- Zr4Re2N [Fd-3m]: DFT-r2SCAN ratio of absorption cross-section to particle volume for a small sphere suspended in water at wavelengths of 400 to 700 nm 11 μm²/μm³, ratio of absorption cross-section to particle volume for a small sphere suspended in water at wavelengths of 700 to 1350 nm 3.5 μm²/μm³
- olivine LiFeAsO4 [Pnma]: r²SCAN+U principal component of the electric field gradient at the arsenic site -3.61 ×10²¹ V/m², (Vxx − Vyy)/Vzz at the As site 0.71, magnitude of the As quadrupole coupling constant 27.2 MHz, As NQR frequency ν_NQR (highest line) 14.7 MHz
- MAX-phase Mo2GaC: DFT-r2SCAN real relative permittivity (n² − k²) at 633 nm -2.1, imaginary part of the dielectric function at 633 nm 13
- CdZnNi2F8 [Cmmm]: DFT-HSE06 theoretical bandgap energy 5.39 eV
- CrFe8 [No. 139]: DFT-r2SCAN 3d-projected electron count per Cr site in the occupied bands 5.0, Cr 3d-band center vs. EF (occupied states) -3.13 eV, 3d-projected electron count per Fe site in the occupied bands 6.8, Fe 3d-band center vs. EF (occupied states) -2.56 eV
- Ba3In2Sn2 [No. 71]: DFT-r2SCAN N(EF) including spin-orbit coupling 0.35 per eV per atom
- BeAsH [No. 26]: r²SCAN+SOC spin-splitting energy ΔE (VB) 0.00 meV, valence-band spin-splitting strength αv 0.11 eV Å, SOC-induced conduction-band spin splitting 0.00 meV
- CaAs3 [No. 2]: DFT-r2SCAN average volume of calcium atoms by Bader partitioning 14.6 Å^3, average volume of arsenic atoms by Bader partitioning 26.4 Å^3
- SrCaZn4 [No. 216]: DFT-r2SCAN real relative permittivity (n² − k²) at 633 nm -15, imaginary part of the dielectric function at 633 nm 7.8
- Sc3Au2In2 [No. 65]: DFT-r2SCAN N(EF) including spin-orbit coupling 0.53 per eV per atom
- Cs3PoF8 [I-42m]: DFT-HSE06 largest unsigned sphere-projected magnetic moment among polonium sites 0.14 Bohr magnetons, largest unsigned sphere-projected magnetic moment among fluorine sites 0.10 Bohr magnetons
- RbTl2Np3O12 [No. 166]: DFT-HSE06 theoretical minimum direct band gap 2.32 eV, theoretical band gap including spin-orbit coupling 2.00 eV, theoretical SOC-corrected minimum direct gap 2.00 eV